Simulation summary

According to a mean-field microkinetic model on rev-vdW-DF2 (worse than guessing on published processes), Pt(acac)2/CH3CH2I thermal ALD of Pt on the Pt(111) substrate with an extra H2 step ending each cycle (doses: 10 Pa for 2 s then 100 Pa for 10 s then 100 Pa for 10 s, with 5 s purges, acac: acetylacetonate) (remark: this model missed its lab check; the model has no sink for the precursor's carbon, so any that stays limits growth; by-products leave only because the model's crowding weakens their binding; self-limited growth, with solid C favoured) has a net Pt loading per cycle at T = 100 °C of 0.59 atoms/nm².
According to a mean-field microkinetic model on optB88-vdW//rev-vdW-DF2 (worse than guessing on published processes), thermal ALD of PtSi on Si-terminated PtSi(011) (axes b < a < c) from Pt(CH3)2(cod), then Si2H6 (doses: 10 Pa for 2 s then 100 Pa for 10 s, with 5 s purges, cod: 1,5-cyclooctadiene) (remark: this model missed its lab check; growth from the precursor alone may be false; the model has no sink for the precursor's carbon, so any that stays limits growth; saturation is unsure, as dense layers rebuild the surface; no growth of PtSi; that may be false, as this functional puts deposition too far uphill) has a net Pt loading per cycle at T = 200 °C of 0.00 atoms/nm² and a net Si loading per cycle at T = 200 °C of 0.00 atoms/nm².